Relaxed structures from a DFT study of these cases:
- C on O's site with added H near the interface of amorphous Al2O3 on amorphous In3GaZn2O8
- C on O's site near the interface of amorphous Al2O3 on amorphous In3GaZn2O8

They can include metastable forms and reference structures, such as a clean host or a free molecule. Learned potentials proposed many of the starting structures, and made any amorphous part.

A periodic cell (Al52CGa10HIn30O157Zn20, charge +4, net moment 1 μB), relaxed in r2SCAN:
271
Lattice="11 0 0 0 11 0 0 0 26.1985" pbc="T T T"
In 8.171 3.493 0.245
O 0.368 10.242 0.18
O 7.514 9.491 0.296
In 2.517 3.698 0.55
Zn 6.832 0.251 0.739
Zn 3.53 0.386 0.686
O 5.561 7.197 0.722
Ga 5.714 5.284 1.039
O 5.91 3.155 1.082
O 9.556 4.837 1.123
In 3.448 7.447 1.068
In 9.406 9.279 1.094
O 1.336 7.968 1.22
In 0.006 6.356 1.254
Zn 10.672 3.012 1.419
O 3.829 5.219 1.454
O 3.407 9.678 1.548
O 8.998 2.171 1.649
O 3.36 1.969 1.939
Zn 1.468 9.858 1.896
O 9.386 7.447 2.316
O 5.921 0.1 2.475
O 1.204 3.508 2.454
Zn 8.574 5.487 2.67
O 6.651 5.562 2.707
In 5.366 2.161 2.79
O 9.007 10.402 2.8
O 0.982 0.438 2.901
Ga 1.995 1.934 3.205
O 3.824 7.402 3.219
In 4.647 9.459 3.2
Zn 4.017 5.149 3.417
Zn 8.927 2.534 3.525
O 0.526 6.416 3.556
Ga 10.444 10.865 3.851
O 7.155 1.922 3.966
Ga 10.186 7.677 3.992
O 0.307 9.183 4.033
O 9.489 4.358 4.059
O 4.721 3.539 4.248
O 6.336 8.829 4.195
In 7.376 10.674 4.219
Zn 2.235 7.114 4.272
In 0.624 4.439 4.443
In 6.609 6.78 4.476
O 3.535 10.73 4.462
O 10.033 1.409 4.732
O 2.609 5.276 4.831
O 1.809 2.573 4.928
Zn 1.915 9.899 5.005
O 8.77 7.149 5.091
O 6.929 4.881 5.633
In 6.363 2.766 5.686
O 8.928 10.051 5.712
Zn 4.402 0.418 6.001
O 6.434 0.413 6.037
O 2.669 8.217 5.985
In 3.239 3.841 6.141
In 8.957 4.832 6.108
O 5.336 6.814 6.146
Zn 1.176 1.646 6.528
O 0.008 4.642 6.524
O 0.571 7.465 6.491
In 9.24 0.943 6.633
O 4.531 2.267 6.619
O 1.159 10.692 6.561
O 8.185 2.844 6.827
C 1.755 7.836 6.912
In 8.698 8.354 6.953
Zn 5.935 5.347 7.279
In 4.737 8.326 7.26
O 2.129 2.905 7.723
O 9.058 6.367 7.682
H 2.228 7.192 7.684
O 4.35 10.317 7.671
O 10.751 1.63 7.797
Zn 0.018 6.049 7.855
O 4.21 4.718 8.034
Ga 0.858 9.654 7.995
O 6.877 8.669 8.07
In 6.427 10.859 8.125
O 8.364 0.488 8.508
O 10.108 9.168 8.507
In 3.958 2.558 8.73
O 5.948 1.769 8.922
In 7.803 2.776 8.926
O 6.79 4.755 8.955
In 0.434 2.993 9.176
O 4.152 7.99 9.259
Zn 8.498 5.575 9.385
O 0.488 6.855 9.631
O 9.492 3.881 9.686
O 1.69 9.639 9.661
Zn 2.308 7.542 9.905
In 3.874 10.088 9.87
O 3.228 1.056 10.045
In 4.831 5.184 10.052
Ga 10.176 8.098 10.064
O 5.998 10.293 10.234
In 9.278 0.157 10.315
In 6.652 8.313 10.287
O 8.548 7.248 10.413
O 1.954 3.539 10.474
O 10.838 1.427 10.575
Zn 1.427 0.391 10.686
O 4.669 3.234 10.703
O 7.946 1.716 10.926
Zn 5.985 1.672 10.951
O 3.119 6.263 11.142
O 5.986 6.491 11.168
O 9.978 9.457 11.38
Ga 3.199 2.432 11.666
In 9.287 2.949 11.922
O 3.65 9.456 11.944
In 1.674 4.984 12.008
Zn 7.956 6.316 12.173
O 2.106 1.046 12.39
In 4.479 7.439 12.364
O 10.823 4.152 12.456
O 7.922 4.485 12.535
O 6.237 8.667 12.536
O 5.11 1.304 12.65
Zn 5.378 10.399 12.789
O 3.028 3.744 12.959
Ga 9.941 8.938 13.229
O 9.995 1.381 13.281
O 8.645 7.622 13.39
Ga 0.814 1.363 13.64
O 0.627 8.267 13.564
In 2.408 9.496 13.633
O 3.36 7.556 14.009
O 1.103 5.546 14.134
Ga 5.831 2.095 14.169
O 5.68 3.936 14.206
Al 10.963 4.222 14.218
Al 7.512 4.218 14.254
O 7.666 2.394 14.374
Zn 3.827 4.415 14.485
In 7.127 8.567 14.535
O 6.259 10.482 14.598
O 1.164 10.852 14.609
O 0.883 2.823 14.735
O 9.37 9.899 14.732
O 9.393 4.522 14.946
Al 0.78 7.069 14.894
In 9.104 1.089 15.209
O 7.252 5.738 15.291
O 10.189 7.248 15.73
O 3.063 9.435 15.679
O 5.188 1.611 15.882
O 4.013 5.808 15.896
Al 8.936 5.981 15.914
Al 3.621 7.679 15.864
O 5.607 7.724 15.882
Al 6.072 0.093 16.236
O 1.888 6.969 16.232
Al 9.755 8.947 16.24
O 2.962 3.562 16.278
Al 1.785 10.512 16.287
Al 5.747 5.888 16.355
Al 1.175 2.655 16.525
O 8.068 8.475 16.569
O 7.757 0.42 16.745
O 10.326 2.085 16.7
Al 2.301 5.241 16.662
O 2.012 1.149 16.848
Al 4.499 2.902 16.946
O 0.235 9.706 16.93
O 0.571 4.354 16.981
O 5.705 4.211 17.19
Al 9.726 3.604 17.425
O 5.463 9.881 17.357
O 8.841 5.182 17.483
Al 6.519 8.317 17.451
O 7.992 2.906 17.83
O 3.835 7.795 17.835
O 6.59 6.453 17.933
Al 7.227 4.488 18.101
O 2.543 10.265 18.189
Al 7.863 1.242 18.319
Al 4.062 9.447 18.33
O 4.149 2.044 18.42
O 2.475 5.348 18.417
Al 2.479 1.153 18.68
O 1.364 2.62 18.739
Al 0.775 9.637 18.669
Al 2.666 7.009 18.905
Al 1.061 4.421 19.091
O 6.421 0.638 19.173
O 10.14 3.544 19.221
O 1.28 8.029 19.173
O 6.793 8.61 19.213
O 9.277 0.916 19.349
O 10.113 9.134 19.305
O 0.757 0.258 19.524
Al 10.831 1.894 19.513
O 10.983 5.786 19.508
Al 7.174 6.88 19.66
Al 5.004 1.585 19.924
O 7.461 4.785 19.863
Al 10.617 7.485 19.938
Al 9.378 5.092 20.03
O 8.871 6.863 20.064
O 4.495 9.425 20.128
Al 6.342 10.048 20.277
Al 9.425 10.401 20.267
O 3.292 0.922 20.381
O 3.403 6.842 20.497
O 5.894 6.462 20.84
O 5.829 2.909 20.906
O 1.81 4.351 20.868
O 7.924 10.251 21.085
O 0.403 1.964 21.252
Al 6.068 4.718 21.269
Al 4.777 7.827 21.25
Al 0.919 0.251 21.405
O 5.503 0.422 21.406
Al 3.737 10.533 21.473
Al 2.912 5.553 21.578
O 2.027 9.88 21.556
O 0.097 7.483 21.66
O 10.374 10.491 21.734
O 9.72 4.741 21.762
O 6.122 8.81 21.964
Al 1.342 3.151 22.074
Al 6.367 1.786 22.213
O 4.33 4.654 22.174
Al 1.669 8.205 22.381
Al 0.135 5.82 22.553
O 3.603 8.308 22.574
Al 7.548 9.51 22.632
O 8.065 2.177 22.689
O 7.106 4.825 22.81
O 1.907 6.372 22.765
Al 8.656 3.902 22.898
O 2.747 2.454 22.95
O 0.68 4.134 23.324
O 3.888 10.925 23.316
Al 10.467 10.091 23.427
O 0.939 0.495 23.471
Al 4.092 3.477 23.471
O 9.004 8.928 23.472
O 6.99 10.945 23.642
O 5.519 2.418 23.656
Al 2.586 0.94 23.866
O 0.73 8.88 23.869
O 10.221 6.039 24.077
Al 8.261 1.175 24.18
Al 6.561 5.778 24.223
O 4.988 6.411 24.174
Al 4.08 7.857 24.192
Al 5.324 10.707 24.317
Al 9.312 7.46 24.455
O 9.748 0.351 24.585
O 9.222 3.658 24.565
O 7.592 7.132 24.839
O 5.315 9.037 24.845
Al 10.918 4.275 24.892
Al 0.423 0.845 25.341
O 3.978 3.44 25.265
O 2.75 8.012 25.337
Al 5.572 2.518 25.547
O 2.265 0.935 25.569
O 7.353 1.754 25.58
O 6.612 4.713 25.639
Al 1.024 8.584 25.616
O 5.118 0.718 25.784
O 0.317 2.599 25.807
Al 6.521 8.192 25.838
O 10.252 7.904 25.904
O 1.041 5.086 26.11

A periodic cell (Al52CGa10HIn30O157Zn20, charge +1), relaxed in r2SCAN:
271
Lattice="11 0 0 0 11 0 0 0 26.1985" pbc="T T T"
O 7.55 9.447 0.286
O 0.308 10.023 0.263
In 8.253 3.414 0.409
In 2.579 3.824 0.635
Zn 6.827 0.214 0.683
O 5.583 7.154 0.653
Zn 3.566 0.371 0.756
O 9.127 5.147 0.963
Ga 5.781 5.27 1.057
In 3.496 7.446 1.118
In 9.404 9.085 1.081
O 5.987 3.189 1.188
In 10.996 6.013 1.157
O 1.311 7.674 1.204
O 3.905 5.232 1.447
Zn 0.074 2.519 1.657
O 3.27 9.706 1.744
O 9.215 2.236 1.832
O 3.272 2.112 1.879
Zn 1.354 9.635 1.998
O 0.956 4.205 2.231
O 5.881 0.19 2.357
O 9.556 7.391 2.379
O 0.883 0.808 2.576
Zn 8.477 5.617 2.717
O 6.556 5.689 2.812
O 8.977 10.375 2.758
In 5.286 2.171 2.859
O 3.928 7.318 3.165
Ga 2.385 1.535 3.443
Zn 4.274 5.322 3.461
Ga 10.448 0.119 3.573
In 4.346 9.488 3.552
Zn 8.903 2.731 3.658
O 0.31 9.425 3.767
O 7.126 2.014 3.989
O 6.274 8.956 4.033
In 7.261 10.791 3.974
O 9.491 4.554 4.059
Ga 10.176 7.853 4.062
O 3.755 0.517 4.173
O 4.812 3.644 4.3
In 0.72 4.589 4.337
O 0.581 6.734 4.318
Zn 2.448 7.214 4.461
In 6.672 7.016 4.649
O 10.01 1.431 4.735
O 1.799 2.682 4.748
O 2.741 5.324 4.828
O 8.744 7.575 5.204
O 3.175 8.845 5.254
Zn 1.31 9.485 5.487
In 6.406 2.901 5.73
O 7.041 5.047 5.691
O 7.271 0.158 6.029
In 3.342 3.827 6.075
Zn 3.723 0.381 6.178
In 9.06 4.845 6.175
O 5.421 7.031 6.309
Zn 1.099 1.822 6.379
O 0.096 4.407 6.401
O 10.225 9.978 6.428
O 1.833 0.001 6.546
O 4.596 2.151 6.524
In 9.209 0.866 6.622
H 2.297 6.764 6.729
O 8.267 2.901 6.804
O 0.98 8.347 7.125
In 4.086 8.242 7.25
Zn 6.04 5.545 7.346
In 9.113 8.4 7.265
Zn 0.526 5.887 7.541
O 2.165 2.943 7.643
C 1.909 7.361 7.582
O 4.508 10.29 7.591
O 9.573 6.343 7.694
O 10.95 1.23 7.851
O 4.372 4.654 7.961
Ga 0.62 10.209 7.968
In 6.526 10.763 8.046
O 7.296 8.746 8.208
O 8.395 0.627 8.547
In 4.038 2.548 8.651
O 6.002 1.766 8.797
In 7.834 2.771 8.946
O 6.98 4.849 8.933
O 10.126 9.337 9.054
In 0.475 2.856 9.155
Zn 8.766 5.61 9.37
O 4.571 8.103 9.397
Zn 2.256 7.216 9.547
O 1.741 9.908 9.484
O 9.592 3.822 9.598
In 3.888 10.122 9.818
O 3.278 1.143 10.005
In 4.981 5.162 10.042
In 6.658 8.305 10.19
O 6.028 10.403 10.25
In 9.289 0.065 10.319
O 1.894 3.69 10.385
O 8.639 7.203 10.495
Ga 10.29 8.13 10.479
O 10.823 1.409 10.623
Zn 1.491 0.415 10.702
O 4.719 3.222 10.665
O 0.636 6.942 10.694
Zn 5.969 1.505 10.865
O 7.956 1.707 10.948
O 3.254 6.23 10.912
O 6.095 6.437 11.232
Ga 3.098 2.682 11.538
O 9.914 9.541 11.685
In 9.335 2.878 11.922
In 1.504 5.263 11.861
O 3.64 9.525 11.941
Zn 7.949 6.303 12.175
In 4.45 7.481 12.157
O 2.136 1.262 12.331
O 10.866 4.062 12.473
O 6.249 8.647 12.507
O 8.041 4.47 12.649
O 5.236 1.261 12.67
Zn 5.434 10.377 12.739
O 2.97 4.037 12.809
O 10.044 1.385 13.362
Ga 9.927 8.928 13.412
O 8.665 7.542 13.542
Ga 0.875 1.405 13.621
In 2.443 9.409 13.631
O 0.625 8.305 13.774
O 3.473 7.513 13.946
O 1.012 5.603 14.114
Ga 5.876 2.037 14.18
O 5.69 3.882 14.241
Al 10.998 4.201 14.216
Al 7.524 4.161 14.305
Zn 3.858 4.481 14.348
O 7.693 2.364 14.483
In 7.073 8.489 14.521
O 6.281 10.406 14.632
O 1.305 10.889 14.564
O 0.957 2.836 14.762
O 9.395 9.905 14.886
Al 0.757 7.045 15.005
O 9.496 4.437 15.159
In 9.156 1.056 15.251
O 7.291 5.644 15.374
O 3.08 9.354 15.697
Al 3.661 7.614 15.817
O 5.231 1.546 15.905
O 4.048 5.745 15.877
O 10.213 7.222 15.897
O 5.621 7.652 15.906
Al 8.954 5.965 16.002
Al 6.118 0.032 16.255
O 3.006 3.505 16.293
O 1.953 6.899 16.253
Al 1.827 10.482 16.251
Al 5.763 5.819 16.381
Al 9.746 8.924 16.357
Al 1.248 2.615 16.531
O 8.064 8.399 16.618
O 10.405 2.026 16.73
Al 2.383 5.179 16.677
O 7.795 0.361 16.781
O 2.077 1.099 16.857
Al 4.533 2.84 16.939
O 0.293 9.685 16.931
O 0.649 4.313 17.03
O 5.718 4.156 17.221
Al 9.773 3.592 17.326
O 5.49 9.828 17.381
Al 6.519 8.252 17.477
O 8.875 5.17 17.593
O 8.028 2.871 17.789
O 3.882 7.729 17.868
O 6.585 6.396 17.961
Al 7.243 4.431 18.113
O 2.591 10.228 18.218
Al 7.889 1.217 18.321
Al 4.089 9.384 18.342
O 4.197 2.003 18.438
O 2.545 5.29 18.438
Al 2.538 1.108 18.684
Al 0.829 9.596 18.657
O 1.422 2.556 18.755
Al 2.702 6.952 18.927
Al 1.087 4.365 19.044
O 10.189 3.488 19.147
O 6.452 0.609 19.178
O 1.317 7.988 19.171
O 6.795 8.55 19.243
O 10.128 9.081 19.249
O 9.297 0.868 19.345
O 0.766 0.19 19.524
Al 10.859 1.84 19.471
O 0.03 5.75 19.456
Al 7.182 6.816 19.68
O 7.455 4.737 19.869
Al 9.407 5.034 19.906
Al 10.639 7.433 19.903
Al 5.046 1.557 19.954
O 8.895 6.808 20.021
O 4.51 9.376 20.15
Al 9.441 10.339 20.241
Al 6.353 10.011 20.279
O 3.317 0.895 20.397
O 3.401 6.793 20.545
O 1.829 4.291 20.868
O 5.906 6.417 20.877
O 5.859 2.86 20.954
O 7.941 10.202 21.073
O 0.413 1.885 21.228
Al 6.106 4.661 21.301
Al 4.789 7.781 21.299
Al 0.918 0.177 21.403
O 5.536 0.387 21.4
Al 3.76 10.504 21.47
O 9.78 4.636 21.607
Al 2.906 5.493 21.619
O 0.104 7.439 21.628
O 2.05 9.825 21.557
O 10.382 10.39 21.717
Al 1.352 3.07 22.038
O 6.118 8.8 22.009
O 4.326 4.593 22.217
Al 6.452 1.72 22.271
Al 1.665 8.135 22.383
Al 0.063 5.736 22.491
O 3.578 8.239 22.605
O 8.125 2.256 22.666
Al 7.531 9.56 22.658
O 7.146 4.834 22.825
O 1.835 6.275 22.787
Al 8.774 4.045 22.942
O 2.721 2.387 23.002
O 0.583 3.992 23.278
O 3.924 10.895 23.294
O 0.936 0.403 23.446
Al 10.439 10.002 23.417
Al 4.093 3.394 23.499
O 8.959 8.89 23.484
O 7.017 0.062 23.602
O 5.548 2.387 23.682
O 9.81 5.862 23.776
Al 2.579 0.83 23.872
O 0.716 8.792 23.882
Al 8.456 1.417 24.225
Al 6.521 5.728 24.238
O 4.978 6.428 24.152
Al 4.106 7.892 24.227
Al 5.363 10.791 24.321
Al 9.223 7.355 24.396
O 9.774 0.277 24.599
O 9.29 3.316 24.581
O 5.343 9.096 24.849
Al 0.027 3.77 24.9
O 7.532 7.085 24.85
O 3.969 3.403 25.29
Al 0.462 0.583 25.386
O 2.784 8.025 25.385
O 2.278 0.587 25.558
Al 5.647 2.626 25.586
O 6.552 4.548 25.568
Al 1.001 8.396 25.632
O 7.418 1.749 25.654
O 5.125 0.774 25.798
O 10.248 7.695 25.818
Al 6.523 8.187 25.822
O 0.37 2.301 25.9
O 1.001 4.902 25.855

A periodic cell (Al52CGa10HIn30O157Zn20, charge +2, net moment 1 μB), relaxed in r2SCAN:
271
Lattice="11 0 0 0 11 0 0 0 26.1985" pbc="T T T"
O 0.362 10.154 0.176
In 8.304 3.49 0.289
O 7.495 9.433 0.286
In 2.484 3.739 0.573
Zn 3.523 0.424 0.702
O 5.519 7.147 0.677
Zn 6.86 0.198 0.757
Ga 5.704 5.242 1.033
O 9.268 5.156 0.975
O 5.94 3.183 1.132
In 3.429 7.462 1.125
In 9.381 9.143 1.103
O 1.304 7.798 1.196
In 0.095 6.078 1.431
O 3.816 5.221 1.469
Zn 0.009 2.462 1.567
O 3.281 9.737 1.594
O 9.142 2.208 1.682
Zn 1.352 9.768 1.92
O 3.323 1.994 1.992
O 1.047 3.97 2.26
O 9.416 7.478 2.413
O 5.853 0.053 2.465
O 0.851 0.822 2.525
O 8.861 10.477 2.643
O 6.512 5.585 2.737
Zn 8.454 5.672 2.655
In 5.388 2.108 2.759
O 3.781 7.524 3.262
In 4.45 9.575 3.306
Zn 3.978 4.906 3.364
Ga 10.366 0.11 3.477
Ga 2.332 1.459 3.503
Zn 8.845 2.684 3.503
O 0.299 9.449 3.635
O 0.538 6.49 3.667
O 7.161 1.898 3.945
O 9.411 4.463 3.974
Ga 10.136 7.707 4.116
O 4.684 3.371 4.245
In 7.297 10.671 4.212
In 0.609 4.366 4.294
O 3.275 0.042 4.386
Zn 2.292 7.05 4.359
O 6.091 8.922 4.373
In 6.388 6.815 4.488
O 10.028 1.476 4.61
O 2.657 5.196 4.768
O 1.777 2.516 4.908
O 8.46 7.09 5.006
Zn 1.13 9.52 5.367
O 6.812 4.863 5.627
In 6.293 2.745 5.668
O 8.766 10.161 5.684
O 10.703 8.145 5.872
Zn 4.235 0.446 6.037
O 6.261 0.466 5.984
In 8.893 4.917 6.016
O 2.488 8.1 6.128
In 3.137 3.857 6.205
O 5.147 6.761 6.185
O 0.037 4.804 6.266
In 9.244 1.028 6.513
Zn 1.213 1.572 6.584
O 4.454 2.301 6.65
O 8.13 2.888 6.766
In 8.755 8.388 6.856
O 1.178 10.639 6.87
Zn 0.175 6.559 6.97
Zn 5.891 5.31 7.283
C 1.939 7.709 7.326
In 4.846 8.338 7.317
O 10.646 2.003 7.563
O 9.255 6.408 7.614
O 4.357 10.307 7.662
O 2.111 2.883 7.764
H 2.582 6.963 7.831
O 6.954 8.707 7.998
O 4.194 4.713 8.098
In 6.465 10.904 8.055
Ga 0.954 9.346 8.161
O 8.413 0.524 8.409
In 3.984 2.582 8.743
O 10.182 9.112 8.769
O 5.98 1.806 8.917
In 7.844 2.802 8.881
O 6.842 4.821 8.936
In 0.402 3.056 9.144
Zn 8.625 5.619 9.271
O 4.48 8.059 9.392
O 9.48 3.895 9.723
O 1.841 9.605 9.801
In 3.996 10.15 9.902
O 3.247 1.068 9.981
In 4.881 5.214 10.085
In 9.303 0.087 10.214
Zn 2.362 7.739 10.232
In 6.63 8.284 10.224
O 6.122 10.337 10.206
Ga 10.193 8.06 10.34
O 10.879 1.36 10.406
O 1.886 3.731 10.42
O 8.53 7.222 10.428
O 0.595 6.933 10.599
Zn 1.507 0.441 10.661
O 4.645 3.252 10.745
Zn 5.998 1.671 10.946
O 7.986 1.684 10.871
O 3.257 6.31 11.131
O 6.073 6.446 11.259
O 9.889 9.518 11.517
Ga 3.033 2.743 11.624
In 9.265 2.924 11.898
In 1.465 5.288 11.872
O 3.71 9.471 11.991
Zn 7.958 6.314 12.17
O 2.119 1.27 12.332
O 10.866 4.01 12.432
In 4.568 7.424 12.405
O 7.963 4.476 12.592
O 6.302 8.663 12.552
O 5.271 1.265 12.685
Zn 5.478 10.388 12.814
O 2.913 4.066 12.892
O 10.02 1.374 13.3
Ga 9.935 8.974 13.306
O 8.695 7.581 13.465
Ga 0.842 1.429 13.616
O 0.631 8.365 13.71
In 2.461 9.469 13.664
O 0.926 5.661 14.031
O 3.413 7.539 14.032
Ga 5.87 2.079 14.204
O 5.682 3.92 14.24
Al 10.964 4.224 14.168
Al 7.536 4.207 14.289
Zn 3.837 4.479 14.421
O 7.691 2.398 14.454
In 7.15 8.523 14.565
O 1.293 10.933 14.582
O 6.291 10.426 14.658
O 0.912 2.867 14.753
O 9.382 9.916 14.816
O 9.427 4.501 14.999
Al 0.741 7.092 14.952
In 9.136 1.08 15.226
O 7.274 5.716 15.333
O 3.058 9.397 15.725
O 10.188 7.256 15.842
O 5.217 1.579 15.911
O 4.036 5.782 15.923
Al 8.961 5.962 15.95
Al 3.634 7.649 15.883
O 5.618 7.694 15.914
O 1.906 6.906 16.23
Al 6.106 0.064 16.275
O 2.986 3.54 16.285
Al 9.748 8.958 16.316
Al 1.804 10.524 16.283
Al 5.765 5.861 16.382
Al 1.2 2.648 16.523
O 8.062 8.476 16.619
O 10.361 2.066 16.712
Al 2.349 5.207 16.698
O 7.788 0.4 16.78
O 2.034 1.147 16.878
O 0.261 9.724 16.941
Al 4.517 2.877 16.951
O 0.611 4.33 17.042
O 5.723 4.184 17.211
Al 9.748 3.58 17.43
O 5.469 9.859 17.39
O 8.859 5.159 17.521
Al 6.516 8.293 17.481
O 8.012 2.882 17.844
O 3.84 7.771 17.859
O 6.596 6.426 17.958
Al 7.241 4.458 18.118
O 2.559 10.262 18.218
Al 7.88 1.222 18.345
O 4.17 2.034 18.438
O 2.514 5.322 18.449
Al 4.065 9.425 18.352
Al 2.502 1.141 18.709
Al 0.799 9.631 18.683
O 1.387 2.589 18.793
Al 2.68 6.985 18.936
Al 1.077 4.393 19.09
O 6.435 0.615 19.186
O 10.155 3.511 19.225
O 1.292 8.011 19.167
O 6.795 8.578 19.241
O 10.118 9.109 19.287
O 9.289 0.891 19.373
Al 10.848 1.864 19.541
O 0 5.764 19.491
O 0.757 0.226 19.564
Al 7.18 6.848 19.682
Al 5.023 1.562 19.943
O 7.464 4.761 19.876
Al 10.63 7.459 19.928
Al 9.393 5.065 20.009
O 8.884 6.836 20.055
O 4.499 9.396 20.146
Al 6.347 10.02 20.301
Al 9.436 10.365 20.279
O 3.317 0.901 20.396
O 3.405 6.819 20.53
O 5.842 2.879 20.925
O 1.819 4.327 20.877
O 5.897 6.434 20.86
O 7.933 10.223 21.099
O 0.396 1.929 21.281
Al 6.073 4.685 21.287
Al 4.783 7.801 21.285
O 5.52 0.396 21.414
Al 0.906 0.212 21.465
Al 3.746 10.506 21.491
Al 2.913 5.524 21.608
O 0.113 7.451 21.645
O 2.037 9.85 21.561
O 9.736 4.698 21.726
O 10.371 10.419 21.753
O 6.124 8.798 21.977
Al 1.352 3.12 22.074
Al 6.382 1.752 22.244
O 4.332 4.618 22.194
Al 1.672 8.175 22.396
Al 0.122 5.787 22.555
O 3.6 8.291 22.593
O 8.079 2.164 22.675
Al 7.536 9.514 22.661
O 7.123 4.805 22.804
O 1.898 6.34 22.785
Al 8.679 3.892 22.888
O 2.755 2.43 22.96
O 0.67 4.095 23.31
O 3.917 10.917 23.324
O 0.962 0.447 23.448
Al 10.432 9.993 23.446
Al 4.093 3.448 23.506
O 8.965 8.864 23.485
O 5.536 2.411 23.677
O 7 10.976 23.654
Al 2.598 0.91 23.866
O 0.726 8.819 23.875
O 10.12 5.966 24.01
O 4.985 6.409 24.134
Al 8.312 1.223 24.208
Al 6.534 5.723 24.224
Al 4.078 7.856 24.217
Al 5.339 10.735 24.362
O 9.249 3.525 24.536
Al 9.265 7.383 24.484
O 9.761 0.3 24.566
O 5.318 9.045 24.843
Al 10.93 4.165 24.892
O 7.548 7.066 24.856
Al 0.442 0.746 25.329
O 3.971 3.422 25.297
O 2.761 8.011 25.362
O 2.269 0.861 25.554
O 7.405 1.757 25.637
Al 5.647 2.6 25.574
O 6.552 4.572 25.574
Al 0.986 8.458 25.638
O 5.147 0.753 25.821
O 0.316 2.499 25.808
Al 6.497 8.154 25.829
O 10.221 7.854 25.879
O 1.03 5.071 25.983
